{"compound": "SrBa8Te3O18", "space_group": "#14", "method": "DFT-r2SCAN", "E_f [eV per atom]": -2.51}
{"compound": "Zr2SeS2", "space_group": "P-1", "method": "a learned potential, on a structure that the potential relaxed and DFT didn't", "volume of the MLFF-optimized structure without DFT optimization [A^3/atom]": 21.20, "energy of formation ΔE_f from a machine-learned interatomic potential at the geometry optimized with that potential rather than DFT [eV per atom]": -1.708, "energy relative to competing phases from a machine-learning potential, on a geometry optimized with the potential but not with DFT [meV/atom]": 49}